crystal	symmetry	method	formation energy [eV atom⁻¹]
Pd5Bi2Sb2	C2/m	DFT (r2SCAN)	-0.24
ordered BaPd2Sn1.5Ge0.5	No. 115	DFT (r2SCAN)	-0.71
FrSnSe2S	No. 2	r2SCAN+rVV10	-0.82
C14H12N2O6	P21/c	r2SCAN+rVV10	-0.16
C10H18Cu2N4O10	P-1	r2SCAN+rVV10	-0.63
Eu2YTaO6	P21/c	DFT (r2SCAN)	-3.44
C12H8FeN10	No. 12	r2SCAN+rVV10	0.16
Tl2ReI2Br4	C2/m	r2SCAN+rVV10	-0.61
Hg2SnSe4	No. 82	r2SCAN+rVV10	-0.32
CaCu2F12	No. 115	r2SCAN+rVV10	-1.64
BiAlSbO6	No. 163	DFT (r2SCAN)	-1.86
HgCrNpO6	No. 15	DFT (r2SCAN)	-2.08
TiPdP	No. 189	DFT (r2SCAN)	-0.97
Cs3K2OsO6	No. 12	DFT (r2SCAN)	-1.49
KNpV2O8	No. 12	DFT (r2SCAN)	-2.74
Hf2Ta4Ge3C3	No. 15	DFT (r2SCAN)	-0.65
RaCa2In6O12	No. 174	DFT (r2SCAN)	-2.21
Li2CeO3	Cmmm	DFT (r2SCAN)	-2.81
Na3Ni2SnO6	No. 2	r2SCAN+U	-1.65
RaPbBr4	No. 123	r2SCAN+rVV10	-1.73
Sc2ZrB6	P6/mmm	DFT (r2SCAN)	-0.96
BaTaP	No. 129	r2SCAN+rVV10	-0.87
CaLaAu4Zn2	No. 123	DFT (r2SCAN)	-0.55
EuLu2S3	P-3m1	DFT (r2SCAN)	-2.21
Ba2NpNbO6	No. 12	r2SCAN+U	-3.30
Pd2ZrIn	No. 194	DFT (r2SCAN)	-0.70
Ce3NpZr2N6	C2/m	DFT (r2SCAN)	-1.78
Co4RhS8	No. 12	DFT (r2SCAN)	-0.46
Sr3Ga2As4	C2/m	r2SCAN+rVV10	-1.00
Pd6Cu5In	Cmmm	DFT (r2SCAN)	-0.25
Ti4CrSi3	I4/mcm	DFT (r2SCAN)	-0.72
Ag2TaSbO6	Fm-3m	DFT (r2SCAN)	-1.64